DFT results

Pb3SnS4 (space group Amm2), +0.8% biaxial strain in the (001) plane; rVV10; calculated E_gap: 0.91 eV
NiV5 (space group P2/m); HISS; calculated E_gap: 0.00 eV